{"formula": "Ti4B2C2O", "sg": "P-6m2, hexagonal", "xc": "r²SCAN", "calculated band gap [eV]": 0.00}